Simulation summary

Al(CH3CH(CH2)CH3)2(acac) adsorbed on Al-terminated NiAl(100), acac: acetylacetonate | rev-vdW-DF2 | ΔZPVE on adsorption: -0.06 eV | adsorbate net charge from Bader charge analysis: -2.00 e | ΔΦ_ads at an area of 1.49 nm² per adsorbate: -0.54 eV | highest harmonic wavenumber of the adsorbate: 3044 cm^-1
HfBr4 adsorbate on the Hf/N-terminated HfN(100) facet | rev-vdW-DF2 | ΔZPVE on adsorption: 0.02 eV | adsorbate net charge from Bader charge analysis: -0.90 e | ΔΦ_ads at an area of 1.03 nm² per adsorbate: 0.78 eV | highest harmonic wavenumber of the adsorbate: 192 cm^-1
MoOI3(ads) on the mixed Mo–Si termination of tetragonal MoSi2(110) | rev-vdW-DF2 | ΔZPVE on adsorption: 0.02 eV | adsorbate net charge from Bader charge analysis: -1.02 e | ΔΦ_ads at an area of 1.25 nm² per adsorbate: 0.21 eV | highest harmonic wavenumber of the adsorbate: 669 cm^-1